DFT results

amorphous In-Ga-Zn oxide (In:Ga:Zn = 2:2:1), Ga atom (bonded to 4 O; 2.62 Å from the defect) at interstitial H (charge -1; as H on metal; nearest metals In at 1.7 Å, Ga at 2.5 Å, Ga at 2.6 Å, Ga at 3.3 Å and Ga at 3.3 Å); r2SCAN (remark: not checked against measurements; a learned potential made the glass; the structure isn't a minimum in HSE06; usually not the lowest form at this charge; without the cell's charged background, about 0.2 eV higher per unit of positive charge; with the core hole its sign may differ); initial-state Ga 1s binding-energy shift (relative to its element's mean in the defect-free film): 0.37 eV; initial-state Ga 1s binding-energy shift (relative to the same atom without the defect): -0.18 eV
amorphous-phase InGaZnO4, O atom (neighbours Ga at 1.92 Å (which has 4 O), Ga at 1.94 Å (4 O), Zn at 1.99 Å (5 O), In at 2.28 Å (6 O); 2.47 Å from the defect) at an O vacancy (charge +2; the missing O was bonded to 2 In and 1 Ga; nearest metals Ga at 2.4 Å, In at 2.5 Å, In at 2.5 Å, Ga at 3.0 Å and Zn at 3.1 Å), 1 eV broadening, energy scale calibrated to ZnO's measured peak; LAK with a full core hole on r²SCAN geometries (remark: such values missed their lab check; a learned potential made the glass); onset of the O K-edge absorption (where the cross-section reaches 0.25 Mb): 532.54 eV; centroid of the O K-edge absorption (over 528 to 548 eV): 538.88 eV; peak energy of the O K-edge absorption (1st of 3 peaks): 534.9 eV; peak energy of the O K-edge absorption (2nd of 3 peaks): 539.0 eV; peak energy of the O K-edge absorption (3rd of 3 peaks): 546.7 eV
initially bare Si(100), with buckled dimers (p(2×2)), after adsorbing 1.7 Cl per nm², 1.18 nm² cell; r²SCAN+rVV10 (remark: this method missed its lab check on level shifts); highest occupied level of the slab (relative to vacuum): -5.60 eV; lowest unoccupied level of the slab (relative to vacuum): -5.05 eV
quartz (SiO2) (space group P3221), Cr_Si center, net spin 3 μB at charge -1 and 4 μB at charge -2, in a metastable form at charge -2; DD-r²SCAN (remark: such values missed their lab check); relaxation energy (charge -1, from the geometry of charge -2): 1.63 eV; Huang Rhys factor (charge -1, from the geometry of charge -2): 45; effective phonon energy (charge -1, along the -1/-2 configuration coordinate): 31 meV; relaxation energy (charge -2, from the geometry of charge -1): 1.56 eV; Huang Rhys factor (charge -2, from the geometry of charge -1): 44; effective phonon energy (charge -2, along the -1/-2 configuration coordinate): 30 meV
TiCl4 adsorbed on Si-terminated C54-TiSi2(111) precovered with 10.3 Cl per nm², 1.36 nm² cell; rev-vdW-DF2 (remark: may include a further rebuilding of the surface; a rough estimate, and no saddle; the path's top lies elsewhere); energy to press the molecule through the layer, relative to the gas: 0.70 eV
elementary step CCCC* + * → CCC* + C* on Ru(0001); rev-vdW-DF2; C-C distance in the transition state (breaking bond): 1.99 Å; magnitude of the transition state's imaginary frequency (rigid slab): 407 cm-1; net Bader charge on the adsorbate in the transition state: -1.42 e; zero-point correction to the forward barrier: -0.04 eV
Mn + Rb system (two neutral atoms in free space), lowest electronic state found, spin-unrestricted; scalar-relativistic PBE0 (remark: unlike r2SCAN's); net number of unpaired spins (0.35 Å apart): 2; net number of unpaired spins (1.4 Å apart): 2; net number of unpaired spins (3 Å apart): 6
F/NH-terminated a-Si3N4 (4.3 F/nm², 4.3 NH/nm²), etch step (*N)3SiF + HF(g) → (*N)2SiF2 + *NH (HF breaking the Si-N back bond), at the Si that starts bonded to F at 1.58, N at 1.73, N at 1.77 and N at 1.80 Å, whose 1.80 Å bond breaks, 1.16 nm² cell; RPBE//r²SCAN+rVV10 (remark: r2SCAN+rVV10 missed its lab check on barriers; its edge-sharing tetrahedra may be unusually reactive; one patch of a glass that a learned potential made; one site of one small amorphous model; the surface is metastable, as it has a lower form); activation barrier (from the adsorbed state): 1.23 eV; transition-state energy (relative to the separated reactants): 0.99 eV; reverse barrier: 2.55 eV
Mo (space group Im-3m), in tension along [221], other stresses relaxed; r2SCAN; true tensile stress (at 15% tensile strain): 26.4 GPa; true tensile stress (at 17.5% tensile strain): 29.4 GPa; true tensile stress (at 20% tensile strain): 31.7 GPa
gas-phase reaction Ir(hfac)(chd) + H2 → IrH(chd) + Hhfac, chd: 1,3-cyclohexadiene, hfac: hexafluoroacetylacetonato; ωB97M-V//PBE0-D3(BJ) (remark: not checked against measurements; the saddle lies below the separated products; oxidative addition wasn't searched); activation enthalpy at 298 K (one step, from separated reactants): 99.2 kJ/mol; Gibbs energy of activation at 298 K and 1 bar (one step, from separated reactants): 131 kJ/mol; Gibbs energy of activation at 500 K and 1 bar (one step, from separated reactants): 154 kJ/mol; Gibbs energy of activation at 700 K and 1 bar (one step, from separated reactants): 178 kJ/mol
monoclinic HfO2 (space group P21/c), C on O's site next to F on O's site, in its lowest form at each charge; HSE06 (remark: not checked against measurements); relaxation volume (charge -1, Fermi level at the valence band top): 6.9 Å³; relaxation volume (charge -1, Fermi level at the conduction band bottom): 6.9 Å³; slope of the formation energy with tensile biaxial strain in the (001) plane (charge -1, Fermi level at the valence band top): -128 meV/%; slope of the formation energy with tensile strain under uniaxial stress along [100] (charge -1, Fermi level at the valence band top): -96 meV/%
Sr2Cu2O5 (space group Pbam), r2SCAN structure, axes c < a < b; r2SCAN (remark: it has a gap, or nearly one, in some functional, so may be no metal); ballistic conductance per area (across the (111) plane): 0.174 ×10¹⁵ S/m²
gaseous Mo(iPrCp)H2, name: dihydrido(isopropylcyclopentadienyl)molybdenum; ωB97M-V without VV10//ωB97X-D3(BJ); dipole moment: 3.66 D
surface step [AlH2(Me-amd)]_ads → [AlH2]_ads + [Me-amd]_ads on the Ir(111) facet, Me-amd: N,N'-dimethylacetamidinate; rev-vdW-DF2; Al-N distance in the transition state (breaking bond): 2.58 Å; magnitude of the transition state's imaginary frequency (rigid slab): 152 cm-1; net Bader charge on the adsorbate in the transition state: 0.86 e; zero-point correction to the forward barrier: 0.02 eV
Si3H8(ads) on TiSi(210) (Si-term., b < c < a); rev-vdW-DF2 (remark: an adsorbate has partly split); zero-point energy change on adsorption: 0.04 eV; net Bader charge on the adsorbate: -0.86 e; work function change on adsorption (one adsorbate per 0.97 nm²): 0.18 eV; highest harmonic wavenumber of the adsorbate: 2145 cm-1
Mg-Hf co-doped wurtzite GaN with 25% Mg and 25% Hf on the cation sites, stress-free, one quasi-random Ga24Mg12Hf12N48 cell, single domain; HSE06 (remark: the same calculation in r2SCAN+rVV10 missed its lab check); piezoelectric constant d33: 25.8 pm/V; piezoelectric constant d31: -8.7 pm/V; piezoelectric constant d15: -2.9 pm/V; piezoelectric constant d33,f of a clamped film (along c): 14.48 pm/V
elementary step CH3C(CH3)NH2* + * → CH3C(CH3)NH* + H* on Rh(111); r²SCAN+rVV10//rev-vdW-DF2 (remark: not checked against measurements; the slab's lower magnetic state isn't used); reaction energy (each species adsorbed separately): -0.12 eV
one He atom on free-standing graphene with a divacancy whose 4 rim atoms are replaced by O; RPBE-D3(0) on r²SCAN+rVV10 geometries (remark: r2SCAN+rVV10 missed its lab check on the few such cases measured); adsorption energy (in its physisorption well, negative if bound): -0.033 eV
Re (space group P63/mmc), Y substituting for Re at the I2 intrinsic stacking fault on (0001); r2SCAN (remark: this method missed its lab check); change in the fault energy per 1% of sites (estimated for a dilute random solution): -69.3 mJ/m²
SiH2N(C(CH3)(NCH3))(CH3)* → Me-amd* + SiH2* on the Ni(111) surface, Me-amd: N,N'-dimethylacetamidinate; RPBE//rev-vdW-DF2 (remark: not checked against measurements); reaction energy (each species adsorbed separately): 0.03 eV
wurtzite ZnO (space group P63mc), Li on Zn's site; DD-RSH-CAM (remark: a lower state may be missing; this method missed its lab check on levels); zero phonon line (electron capture at charge 0): 2.56 eV; relaxation energy (electron capture at charge 0): 1.35 eV; mean phonon energy (electron capture at charge 0): 44 meV; lower bound on the Huang Rhys factor (electron capture at charge 0): 30.9; classical barrier to nonradiative capture (electron capture at charge 0): 0.27 eV; emission peak if radiative (electron capture at charge 0): 1.21 eV
gas-phase reaction AlMe2(NMe2) → AlMe(NMe2) + Me; CCSD(T)//PBE0-D3(BJ) (remark: not checked against measurements); bond dissociation enthalpy at 298 K: 347.3 kJ/mol
amorphous In2O3, O atom (bonded to 4 In at 2.09 to 2.23 Å), defect-free, quenched sample 4; HSE06 on r²SCAN geometries (remark: such values missed their lab check; a learned potential made the glass; the sign means little, as η is near 1); quadrupole coupling C_Q of ¹⁷O: 0.99 MHz
Si–Si bond breaking by F⁻ attack on Si(SiH3)(OH)2-SiH3 in water (cluster model for Si), 3 further explicit waters, etchant at 1 mol/L, associative path; ωB97M-V/SMD//B3LYP-D4 (remark: this method missed its lab check); Gibbs energy barrier at 25 °C (largest rise from the reactants or any minimum reached first): 42.4 kJ/mol; log10 of the Eyring rate per bond in s⁻¹ (25 °C, 1 mol/L of etchant): 5.4; log10 of the second-order Eyring rate constant per bond in L mol⁻¹ s⁻¹ (25 °C, dilute limit): 5.4